r2SCAN-D4//ωB97X-D3(BJ) run on gas-phase protolysis Pt(MeCp)(CH3)3 + (CH3)3CNH2 → Pt((CH3)3CNH)(MeCp)(CH3)2 + CH4 (remark: the same calculation in ωB97M-V missed its lab check on activation energies) finished: activation enthalpy at 298 K (from separated reactants, singlet path) = 159.9 kJ/mol
rev-vdW-DF2 run on Ti(N(CH3)2)2Cl2 adsorbed on Al-terminated Al3Ti(110) precovered with 8.6 C per nm², in-plane cell area 1.4 nm² (remark: the surface itself rearranges; the layer rearranges into a lower form than its reference; it may split as it lands; the layer has a lower arrangement that the search missed; may include a further rebuilding of the surface) finished: shortest bond from adsorbate Ti to surface Al = 2.88 Å, shortest bond from adsorbate N to surface Al = 1.92 Å, shortest bond from adsorbate Cl to surface Al = 2.28 Å, longest Ti-N bond length within the adsorbate = 2.15 Å, C-N bond length within the adsorbate = 1.48 Å, longest Ti-Cl bond length within the adsorbate = 2.50 Å